Computed values

Task: estimate the rev-vdW-DF2 result for the reaction Ir(MeCp)(cod)* → Ir(MeCp)* + cod* on Ir(111) precovered with 0.6 (MeCp) per nm² (1.61 nm² cell, cod: 1,5-cyclooctadiene) (remark: DFT didn't follow the whole path).
Answer: iridium-carbon distance in the activated complex (bond being broken) 2.29 angstrom, TS imaginary mode frequency with a frozen slab (absolute value) 168 cm^-1, transition-state net Bader charge of the adsorbate 0.39 e and E_ZPE(TS) − E_ZPE(IS) -0.16 eV